Within PET-OMat-S (machine-learned potential), MgNi3O4 (space group R-3m) (-2.4% biaxial strain in the (11-20) plane) is found to have a strain energy Es of 11.19 meV/atom and a mean in-plane stress σ∥ (positive = tensile) of -8.303 GPa. SnGe2Se2Te (space group P3m1) (+1.5% uniaxial strain along [11-20], other dimensions held) was studied in CHGNet 0.3.0 (machine-learned potential), where its strain energy Es equals -14.26 meV/atom and its uniaxial tensile stress (negative in compression) equals 0.104 GPa. A 2D sheet of Bi2Te2S (+2% biaxial strain in its plane) was studied in PBE, where its strain energy Es equals 5.527 meV/atom and its mean normal membrane stress (tension positive) equals 1.499 N/m. Within PET-OMAD-S (machine-learned potential), trigonal Ga3PSb2 (space group P3m1, trigonal) (+3% uniaxial strain along [11-20]) is found to have a strain energy Es of 5.072 meV/atom and a uniaxial tensile stress (negative in compression) of 2.111 GPa. trigonal ordered Sn0.25Ge0.5625Si0.1875 (space group P3m1, trigonal) (+1.5% uniaxial strain along [0001]) was studied in PET-OMAD-S (machine-learned potential), where its strain energy Es equals 1.839 meV/atom and its uniaxial tensile stress (negative in compression) equals 1.563 GPa. Within MACE-MPA-0 (machine-learned potential), monoclinic NaLiTi2O4 (space group C2/m, monoclinic) (-1% biaxial strain in the (001) plane) is found to have a strain energy Es of 1.685 meV/atom and a mean in-plane stress σ∥ (positive = tensile) of -2.652 GPa. Within MACE-MPA-0 (machine-learned potential), tetragonal Cu2ZnHfSe4 (space group I-4, tetragonal) (+2% uniaxial strain along [001], other dimensions held) is found to have a strain energy Es of 2.027 meV/atom and a uniaxial tensile stress (negative in compression) of 1.348 GPa. thortveitite-type Mg2As2O7 (+2% biaxial strain in the (001) plane, other dimensions held) was studied in PBEsol, where its strain energy Es equals 6.248 meV/atom and its mean in-plane stress σ∥ (positive = tensile) equals 3.954 GPa. Within rigid-ion Morse (force field), orthorhombic CaSrTi2O6 (space group Pmm2, orthorhombic) (-1.5% biaxial strain in the (001) plane, other dimensions held) (remark: doubtful) is found to have a strain energy Es of 6.847 meV/atom and a mean in-plane stress σ∥ (positive = tensile) of -6.497 GPa. Within PBEsol, HfC (space group R3m) (-2.4% biaxial strain in the (11-20) plane) is found to have a strain energy Es of 4.705 meV/atom and a mean in-plane stress σ∥ (positive = tensile) of -1.250 GPa. Within r2SCAN, CdHgSeTe (space group P3m1) (+4.5% shear strain between [0001] and [11-20]) is found to have a strain energy Es of 2.274 meV/atom and a shear stress σs of 0.496 GPa. Within Vashishta (force field), 21R-SiC (+1.5% uniaxial strain along [0001]) is found to have a strain energy Es of 2.580 meV/atom and a uniaxial tensile stress (negative in compression) of 5.321 GPa. monoclinic V3Co4NiSi4 (space group Pm, monoclinic) (-0.8% biaxial strain in the (001) plane) was studied in PET-OMat-S (machine-learned potential), where its strain energy Es equals 1.414 meV/atom and its mean in-plane stress σ∥ (positive = tensile) equals -2.400 GPa. Within GFN1-xTB (tight binding), anatase (TiO2) (+2% biaxial strain in the (001) plane) is found to have a strain energy Es of 5.272 meV/atom and a mean in-plane stress σ∥ (positive = tensile) of 4.094 GPa. tetragonal ordered Ta0.75Nb0.25Ru (space group I4/mmm, tetragonal) (+2.4% uniaxial strain along [001]) was studied in PBE (remark: doubtful), where its strain energy Es equals 5.482 meV/atom. Within PBE, ScInSi2O7 (space group C2) (+2% uniaxial strain along [010]) is found to have a strain energy Es of 2.014 meV/atom and a uniaxial tensile stress (negative in compression) of 2.767 GPa.